According to r2SCAN meta-GGA, Dy4Co3Ga16 (P4/mmm) has a σ_abs/V for a small spherical nanoparticle in water at λ = 400–700 nm of 9.5 μm²/μm³ and a σ_abs/V for a small spherical nanoparticle in water at λ = 700–1350 nm of 3.3 μm²/μm³.
According to r2SCAN meta-GGA, Ta2MoGa (No. 123) has a σ_abs/V for a small spherical nanoparticle in water at λ = 400–700 nm of 9.1 μm²/μm³ and a σ_abs/V for a small spherical nanoparticle in water at λ = 700–1350 nm of 3.8 μm²/μm³.
According to r2SCAN meta-GGA, Er5Ge3C (No. 193) has a σ_abs/V for a small spherical nanoparticle in water at λ = 400–700 nm of 15 μm²/μm³ and a σ_abs/V for a small spherical nanoparticle in water at λ = 700–1350 nm of 6.2 μm²/μm³.
At the r2SCAN meta-GGA level, Sr2Rh4AuSn3 (No. 115) shows a σ_abs/V for a small spherical nanoparticle in water at λ = 400–700 nm of 22 μm²/μm³ and a σ_abs/V for a small spherical nanoparticle in water at λ = 700–1350 nm of 5.9 μm²/μm³.
At the r2SCAN meta-GGA level, Sr2Ca2In2N (No. 141) shows a σ_abs/V for a small spherical nanoparticle in water at λ = 400–700 nm of 18 μm²/μm³ and a σ_abs/V for a small spherical nanoparticle in water at λ = 700–1350 nm of 4.0 μm²/μm³.
According to r2SCAN meta-GGA, LuAuSi (P-6m2) has a σ_abs/V for a small spherical nanoparticle in water at λ = 400–700 nm of 13 μm²/μm³ and a σ_abs/V for a small spherical nanoparticle in water at λ = 700–1350 nm of 2.7 μm²/μm³.
At the r²SCAN+rVV10 level, La4Ni4Bi3Sb5 (No. 115) shows a σ_abs/V for a small spherical nanoparticle in water at λ = 400–700 nm of 20 μm²/μm³ and a σ_abs/V for a small spherical nanoparticle in water at λ = 700–1350 nm of 6.6 μm²/μm³.
According to r2SCAN meta-GGA, SrIrPd2Ga4 (No. 166) has a σ_abs/V for a small spherical nanoparticle in water at λ = 400–700 nm of 22 μm²/μm³ and a σ_abs/V for a small spherical nanoparticle in water at λ = 700–1350 nm of 6.1 μm²/μm³.
At the r2SCAN meta-GGA level, ScRhAl5 (No. 123) shows a σ_abs/V for a small spherical nanoparticle in water at λ = 400–700 nm of 15 μm²/μm³ and a σ_abs/V for a small spherical nanoparticle in water at λ = 700–1350 nm of 6.0 μm²/μm³.
According to r2SCAN meta-GGA, MnRh4Al3 (No. 47) has a σ_abs/V for a small spherical nanoparticle in water at λ = 400–700 nm of 15 μm²/μm³ and a σ_abs/V for a small spherical nanoparticle in water at λ = 700–1350 nm of 5.7 μm²/μm³.
At the r2SCAN meta-GGA level, CeNi (No. 63) shows a σ_abs/V for a small spherical nanoparticle in water at λ = 400–700 nm of 13 μm²/μm³ and a σ_abs/V for a small spherical nanoparticle in water at λ = 700–1350 nm of 4.9 μm²/μm³.
At the r2SCAN meta-GGA level, ScRhPdSb (No. 216) shows a σ_abs/V for a small spherical nanoparticle in water at λ = 400–700 nm of 15 μm²/μm³ and a σ_abs/V for a small spherical nanoparticle in water at λ = 700–1350 nm of 7.0 μm²/μm³.
According to r2SCAN meta-GGA, MnAuSn2 (No. 164) has a σ_abs/V for a small spherical nanoparticle in water at λ = 400–700 nm of 13 μm²/μm³ and a σ_abs/V for a small spherical nanoparticle in water at λ = 700–1350 nm of 3.3 μm²/μm³.
According to r2SCAN meta-GGA, Ca3PdAg8 (No. 160) has a σ_abs/V for a small spherical nanoparticle in water at λ = 400–700 nm of 44 μm²/μm³ and a σ_abs/V for a small spherical nanoparticle in water at λ = 700–1350 nm of 3.1 μm²/μm³.
At the r2SCAN meta-GGA level, Rh2Ir2Cu (P-3m1) shows a σ_abs/V for a small spherical nanoparticle in water at λ = 400–700 nm of 9.0 μm²/μm³ and a σ_abs/V for a small spherical nanoparticle in water at λ = 700–1350 nm of 1.8 μm²/μm³.
At the r2SCAN meta-GGA level, Sr2CaAu4Zn3 (No. 115) shows a σ_abs/V for a small spherical nanoparticle in water at λ = 400–700 nm of 26 μm²/μm³ and a σ_abs/V for a small spherical nanoparticle in water at λ = 700–1350 nm of 4.5 μm²/μm³.
At the r2SCAN meta-GGA level, PaSc2Os3 (P-3m1) shows a σ_abs/V for a small spherical nanoparticle in water at λ = 400–700 nm of 9.5 μm²/μm³ and a σ_abs/V for a small spherical nanoparticle in water at λ = 700–1350 nm of 4.2 μm²/μm³.
According to r²SCAN+rVV10, CuNb2Te4 (No. 156) has a σ_abs/V for a small spherical nanoparticle in water at λ = 400–700 nm of 8.8 μm²/μm³ and a σ_abs/V for a small spherical nanoparticle in water at λ = 700–1350 nm of 1.8 μm²/μm³.
According to r2SCAN meta-GGA, Sr2Ag3Ga5 (No. 115) has a σ_abs/V for a small spherical nanoparticle in water at λ = 400–700 nm of 17 μm²/μm³ and a σ_abs/V for a small spherical nanoparticle in water at λ = 700–1350 nm of 4.7 μm²/μm³.
According to r2SCAN meta-GGA, Pd4Zn3In (No. 166) has a σ_abs/V for a small spherical nanoparticle in water at λ = 400–700 nm of 35 μm²/μm³ and a σ_abs/V for a small spherical nanoparticle in water at λ = 700–1350 nm of 2.7 μm²/μm³.
At the r2SCAN meta-GGA level, BaScIn2 (No. 123) shows a σ_abs/V for a small spherical nanoparticle in water at λ = 400–700 nm of 19 μm²/μm³ and a σ_abs/V for a small spherical nanoparticle in water at λ = 700–1350 nm of 5.6 μm²/μm³.
At the r2SCAN meta-GGA level, Rh3Ir7 (No. 12) shows a σ_abs/V for a small spherical nanoparticle in water at λ = 400–700 nm of 6.5 μm²/μm³ and a σ_abs/V for a small spherical nanoparticle in water at λ = 700–1350 nm of 1.8 μm²/μm³.
At the r2SCAN meta-GGA level, YRhPtSi2 (No. 119) shows a σ_abs/V for a small spherical nanoparticle in water at λ = 400–700 nm of 21 μm²/μm³ and a σ_abs/V for a small spherical nanoparticle in water at λ = 700–1350 nm of 4.6 μm²/μm³.
According to r2SCAN meta-GGA, Ag7Zn2Al3 (P2/m) has a σ_abs/V for a small spherical nanoparticle in water at λ = 400–700 nm of 13 μm²/μm³ and a σ_abs/V for a small spherical nanoparticle in water at λ = 700–1350 nm of 2.6 μm²/μm³.